DFT results

Within r2SCAN, a pristine Si-O bond near the interface of nitrided SiO<sub>2</sub> on the Si(001) substrate (0.9 Å into the amorphous SiO2 from interface 1, total charge 0, reaction: among the atoms of Si-O + H2O, a step that breaks O-H and forms Si-O and O-H) (remark: one path at one site in one model; not checked against measurements) is found to have an E<sub>FS</sub> − E(site⁰) − E(H<sub>2</sub>O, gas) of 1.35 eV.